Computed values

Within r2SCAN+rVV10 shifted to the HSE06 gap, RbTlSe$_{2}$H$_{2}$ (space group No. 87) is found to have a calculated absorption edge offset above E$_{g}$ of 0.43 eV, an E$_{onset}$ (direct absorption, α = 10/μm) of 3.34 eV, an absorption coefficient at 589 nm from direct transitions of 0.00 per μm and an ideal PCE at 0.5 μm absorber thickness (direct transitions only) of 7.9 %.

Within r²SCAN, Ga$_{3}$ZnLa$_{2}$ (space group No. 69) is found to have an E$_{form}$ of -0.7 eV/atom.

BiAg$_{2}$La$_{5}$ (space group No. 140) was studied in r²SCAN, where its E$_{form}$ equals -0.4 eV/atom.

La6C2O3N (space group C2/m) was studied in r²SCAN, where its wavelength of the dip in R(λ) equals 410 nm and its minimum reflectance of the dip equals 17 %.

RbMnH4 (space group C2/m) was studied in r²SCAN, where its E$_{form}$ equals -0.1 eV/atom.

Within HSE06, WTmO$_{4}$Br (space group No. 2) (remark: 4f levels left out) is found to have a calculated direct gap E$_{g}$^dir of 3.93 eV, a bandgap calculated with spin–orbit coupling (SOC) of 3.60 eV and a calculated E$_{g}$^dir (with SOC) of 3.85 eV.

CsBiMgTe3 (space group P21/m) was studied in r2SCAN+rVV10 shifted to the HSE06 gap, where its refractive index (589 nm, 12° from c) equals 3.04, its n (λ = 589 nm, E at 31° to a) equals 3.48 and its refractive index along the b axis at 589 nm equals 3.92.

Within r²SCAN, Au$_{4}$Ag$_{2}$MgLa (space group No. 166) is found to have a mean atomic volume of 20 Å³ per atom.

YbCaH$_{2}$Cl$_{2}$ (space group No. 99) was studied in r²SCAN, where its mean atomic volume equals 16 Å³ per atom.

Within r²SCAN, RhFeSc$_{2}$ (space group No. 123) is found to have a D(E$_{F}$) of 0.85 per eV per atom.

InSr$_{2}$KBr$_{6}$ (space group No. 146) was studied in r2SCAN+rVV10, where its E$_{form}$ equals -1.9 eV/atom.

In$_{2}$AgZr$_{2}$ (space group No. 12) was studied in r²SCAN, where its Zr 4d PDOS at E$_{F}$ (states/eV/Zr atom) equals 1.06, its Ag 4d PDOS at E$_{F}$ (states/eV/Ag atom) equals 0.069, its In 5s PDOS at E$_{F}$ (states/eV/In atom) equals 0.023 and its In 5p PDOS at E$_{F}$ (states/eV/In atom) equals 0.21.

PaHgK$_{2}$I$_{6}$ (space group No. 146) was studied in HSE06, where its calculated band gap equals 3.1 eV.

orthorhombic V$_{2}$Mn$_{3}$O$_{8}$ was studied in r2SCAN+U, where its EFG V$_{zz}$ (V) equals 0.96 ×10²¹ V/m², its quadrupole asymmetry parameter for vanadium equals 0.11, its magnitude of C$_{Q}$(V) equals 1.20 MHz and its highest NQR transition frequency for V equals 0.257 MHz.

Within r2SCAN+rVV10, gamma-In$_{2}$S$_{3}$ is found to have a m$_{n}$* parallel to the (001) plane of 0.28 m₀ and a c-axis electron effective mass of 0.43 m₀.

Zn$_{2}$Au$_{3}$Pd$_{4}$ (space group No. 12) was studied in r²SCAN, where its C$_{abs}$/V of a small sphere in water (400–700 nm) equals 20 μm²/μm³ and its C$_{abs}$/V of a small sphere in water (700–1350 nm) equals 5.3 μm²/μm³.

filled skutterudite Fe$_{4}$LaAs$_{12}$ (space group No. 204) was studied in r²SCAN, where its mean Bader atomic volume of lanthanum equals 19.6 Å³, its mean Bader atomic volume of iron equals 11.2 Å³ and its mean Bader atomic volume of arsenic equals 18.5 Å³.

Bi3CoO7 (space group Ama2) was studied in r2SCAN+U, where its hydrostatic pressure coefficient of the energy gap equals 13.5 meV/GPa, its calculated volumetric deformation potential of the energy gap equals -1.67 eV, its calculated dE_g^dir/d ln V equals -1.67 eV and its bulk modulus equals 123 GPa.

KSi$_{2}$N$_{3}$ (space group No. 36) was studied in r²SCAN, where its energy separation ΔE to the next valence band equals 0.39 eV.

Within r²SCAN, Sn$_{3}$ZrSc$_{5}$ (space group No. 193) is found to have an E$_{form}$ of -0.6 eV/atom.

Within r2SCAN+rVV10, C$_{6}$H$_{7}$NO$_{3}$ (space group No. 11) is found to have an avg. Bader charge (C) of 0.53 e, an avg. Bader charge (H) of 0.08 e, an avg. Bader charge (O) of -1.05 e and an avg. Bader charge (N) of -0.58 e.

Ga$_{3}$Fe$_{7}$ (space group No. 12) was studied in r²SCAN, where its net magnetization equals 1.8 Bohr magnetons per atom.

Within r²SCAN, Hf6Si2P (space group P-62m) is found to have an avg. Bader charge (Hf) of 1.00 e, an avg. Bader charge (Si) of -1.94 e and an avg. Bader charge (P) of -2.13 e.

Within r²SCAN, Y4Ni2In5 (space group P2/m) is found to have an E$_{form}$ of -0.5 eV/atom.

C$_{22}$H$_{24}$CoN$_{4}$O$_{8}$ (space group No. 2) was studied in r2SCAN+rVV10, where its ΔE$_{hull}$ equals 158 meV atom⁻¹, its cohesive energy E$_{c}$ equals 4.98 eV/atom and its ρ equals 1.62 g/cm³.

Within r2SCAN+rVV10, Li2Pd(OH)6 (space group P-3) is found to have a mean atomic volume of 7 Å³ per atom.

IrMgCa (space group No. 62) was studied in r²SCAN, where its interband contribution to ε$_{2}$ at 0.5 eV equals 45, its interband contribution to ε$_{2}$ at 0.75 eV equals 31, its interband contribution to ε$_{2}$ at 1 eV equals 25, its interband contribution to ε$_{2}$ at 1.25 eV equals 26, its interband contribution to ε$_{2}$ at 1.5 eV equals 24 and its interband contribution to ε$_{2}$ at 2 eV equals 19.

Within r²SCAN, SnPd$_{9}$Ti$_{2}$ (space group No. 123) is found to have a C$_{abs}$/V of a small sphere in water (400–700 nm) of 9.3 μm²/μm³ and a C$_{abs}$/V of a small sphere in water (700–1350 nm) of 2.3 μm²/μm³.

Within r²SCAN, RhNi$_{3}$Si$_{4}$ (space group No. 6) is found to have a bulk elastic modulus of 189 GPa.

Y5Ag4Au (space group P4/mmm) was studied in r²SCAN, where its R(450 nm) equals 32 %, its R(550 nm) equals 39 %, its R(633 nm) equals 52 % and its R(650 nm) equals 55 %.

Within r²SCAN, Mg2GaSbO6 (space group R3) is found to have a hole effective mass in the ab plane of 3.8 m₀ and a c-axis hole effective mass of 3.0 m₀.

TiMnNaS$_{3}$ (space group No. 2) was studied in r²SCAN, where its electron band mass equals 1.20 m₀.